We ran r2SCAN on Mn substituting for Mo in TaMoFe4 (space group F-43m) (1 in 4) and found that its substitutional energy is -0.73 eV.
We ran PBEsol on AsAuLa(112̄0) surface (space group P6₃/mmc) (6.6-Å-thick slab) and found that its γ_surf is 0.97 J/m².
We ran r2SCAN on AlCo₂Ni(112̄0) surface (space group R3m) (5.1-Å-thick slab) and found that its DOS within ~0.2 eV of E_F is 0.772 states/eV per atom, its spin polarization around the Fermi energy is -48.35 % and its maximum atom-resolved spin moment is 2.112 μ_B.
When CI₂Y₂ (space group R3̄m) is calculated with HSE06+D3(BJ), the theoretical width of the largest electronic gap close to E_F is 1.175 eV and the theoretical energy gap between occupied and unoccupied states is 1.175 eV.
We ran LDA on Ga₃Ni₁₂V (space group P4/mmm) and found that its DOS within ~0.4 eV of E_F is 0.937 states/eV per atom, its maximum atom-resolved spin moment is 0.000 μ_B and its spin polarization around the Fermi energy is -8.54 %.
We ran r2SCAN+rVV10 on the (100) surface of MgNi2Si2 (space group I4/mmm) (5.7 Å film) and found that its workfunction is 4.55 eV.
When a neutral Te monovacancy in Pt₂S₂SeTe (space group P2/m) (24 atoms per supercell) is calculated with optB88-vdW, the DOS within ~0.4 eV of E_F is 0.268 states/eV per atom.
When Fe₈GeSi₃Zr₂ (space group Amm2) is calculated with HSE06, the magnetization M is 1.58 μB/atom.
We ran mBEEF on Zr replacing W in Pt₂W (space group Immm) (1/9 substitution) and found that its DOS within ~0.4 eV of E_F is 0.487 states/eV per atom.
We ran HSE12 on a two-dimensional (2D) nanosheet of GeMnTe₃ (space group R3̄) (1 ML) and found that its maximum atom-resolved spin moment is 4.500 μ_B.
We ran MACE-MPA-0 (machine-learned potential) on Co₃Fe₄Ni₂Pt (space group P4mm) and found that its volume is 12.1 Å^3/atom.
When Ag₂AlLa₈(010) surface (space group C2/m) (7.7-Å-thick slab) is calculated with BLYP (remark: doubtful: it includes the strain energy of another functional's geometry), the γ_surf is 0.71 J/m².
When Au₆Mn₂Pd₃(100) surface (space group C2/m) (8.6-Å-thick slab) is calculated with optB86b-vdW (remark: doubtful: it includes the strain energy of another functional's geometry), the γ_surf is 1.64 J/m².
We ran r2SCAN+rVV10 on Al replacing Ta in wolframite-type gallium tantalate (space group P2/c) (1/4 substitution) and found that its substitutional energy is 5.13 eV.
When Ni₂Pt(100) surface (space group C2/m) (15.4-Å-thick slab) is calculated with r2SCAN, the ⟨d_NN⟩ is 2.520 Å, the film thickness (nucleus to nucleus) is 14.08 Å and the shortest interatomic contact is 2.455 Å.
We ran MS-PBEl on a sheet of SiTe (space group P-3m1) (1 layer) and found that its workfunction is 3.60 eV.
We ran HISS on Cr replacing vanadium in calcium metavanadate (space group C2/m) (8.33% Cr doping) (remark: doubtful) and found that its theoretical width of the largest electronic gap close to E_F is 4.211 eV.
We ran WC on the (110) surface of Sc2ZrPd (space group P4/mmm) (11.6 Å film) and found that its theoretical bandgap energy is 0.00 eV.
When Zn substituting for In (5-fold site) in Mg3In2O6 (space group R3m) (1 in 6) is calculated with r2SCAN+rVV10, the net spin magnetisation per cell is 1 μ_B and the maximum atom-resolved spin moment is 0.651 μ_B.
We ran SevenNet-0 (machine-learned potential) on MgN₆Ti₅(010) surface (space group C2/m) (4.5-Å-thick slab) and found that its γ_surf is 2.86 J/m².
When the (001) surface of CsHg2InSe4 (space group I222) (13.8 Å film) is calculated with r2SCAN, the γ_surf is 0.13 J/m².
When a neutral Ti monovacancy in Hf₂O₈TiZr (space group I4̄) (relative to the pure elements, supercell of 48 atoms) is calculated with r2SCAN, the formation energy E_f is 15.62 eV.
We ran PBEsol on a (112̄0) slab of calcium digermanide (around 10 Å in thickness) and found that its DOS within ~0.2 eV of E_F is 0.551 states/eV per atom.
When a neutral Mo vacancy in HfMoN (space group P3m1) (27-atom cell) is calculated with PBEsol, the DOS within ~0.4 eV of E_F is 0.368 states/eV per atom.
When Cl₅FPb₂ (space group I4mm) is calculated with GLLB-SC, the directionally averaged hole effective mass (harmonic mean) is 1.031 m_e.
We ran PBEsol on a neutral Ag monovacancy (site 3 of 3) in Ag₄Ba₂Bi₃Sb (space group P4̄m2) (30 atoms per supercell) and found that its DOS within ~0.4 eV of E_F is 0.396 states/eV per atom.
We ran HSE06 on Si replacing Ge (site 5 of 5) in CGe₅Sn₆ (space group P1) (1/10 substitution) and found that its DOS within ~0.4 eV of E_F is 0.117 states/eV per atom.
We ran B3LYP on Cr replacing Pb in pyrite-type lead dioxide (1/8 substitution) (remark: doubtful: the moment doesn't fit the electron count, so bands are partly filled on this k-mesh) and found that its theoretical energy gap between occupied and unoccupied states is 0.000 eV, its net spin magnetisation per cell is 1.75 μ_B and its maximum atom-resolved spin moment is 1.883 μ_B.
When a neutral Ge-on-Ga antisite defect in Ga₂GeO₈Sc₂ (space group C2/m) (relative to the pure elements, supercell of 26 atoms) is calculated with LDA (remark: doubtful: it includes the strain energy of another functional's geometry), the formation energy E_f is 2.40 eV.
When TiVCrMn (space group F-43m) is calculated with MACE-MPA-0 (machine-learned potential), the formation energy is -0.17 eV/atom.
We ran MACE-MPA-0 (machine-learned potential) on CuHfSi₄Zr (space group Cmcm) and found that its lowest optical phonon frequency at Γ (imaginary shown as negative) is 70.35 cm⁻¹.
We ran HSE06+D3(BJ) on Gd replacing Ta (14-fold site) in SeTa₂ (space group P4/nmm) (1/16 substitution) and found that its DOS within ~0.4 eV of E_F is 0.361 states/eV per atom and its spin polarization around the Fermi energy is -0.82 %.